First-principles data

Compound, Case, Theory, Remark, Bader charge of Rh (at the transition state of migration) [e], Net spin moment (at the transition state of migration) [μB], Distance from Rh to its nearest atom (at the transition state of migration) [Å], Strain energy of the glass (at the transition state of migration) [eV]
single interstitial Rh atom in a-SiBCN:H with 8% H, "net charge +1, mean of the cells", r²SCAN, the glass is a bond-switching model; a saddle is unconfirmed, 0.05, 0.7, 2.16, 2.25